We ran HSE06 ΔSCF on r2SCAN geometries on an O atom (neighbours Zn at 1.93 Å (which has 4 O), Zn at 2.01 Å (4 O), In at 2.17 Å (5 O), In at 2.43 Å (5 O)) in low-density a-InGaZnO₄ (ρ = 5.53 g/cm³) (pristine structure from quench run 1) (remark: not checked against measurements; a learned potential made the glass) and found that its core-level O 1s binding-energy shift (relative to its element's mean in the defect-free film) is 0.04 eV.